[r2SCAN0] Ba31YO31N [C2/m]: volume = 20.9 Å³ per atom
[r²SCAN] AgHgVO4 [P21/c], (101) surface: ionization potential = 5.97 eV
[rev-vdW-DF2] Rb4Li3CuSe2S2 [P-4m2]: density = 3.71 g/cm³, energy above competing phases = 37 meV/atom
[GGA-PBEsol] ReAlSi [I4mm]: density = 9.94 g/cm³, energy above competing phases = 11 meV/atom
[r2SCAN+rVV10] Na2Sn3ON2 [Cm]: shear modulus = 20 GPa, Young's modulus = 53 GPa
[r²SCAN] BaHfTi7O3N7 [I4/mmm]: density = 6.28 g/cm³, energy above competing phases = 62 meV/atom, cohesive energy = 6.71 eV/atom, states at Fermi level = 0.28 per eV per atom
[a fit to the RPA's screening (on r2SCAN's bands)] Cu3PSe2S2 [C2]: inverse range of the screening = 1.28 Å⁻¹
[r²SCAN] TbLu3Fe4Si8(100) slab [Pm], nonmagnetic calculation: surface energy = 1.54 J/m²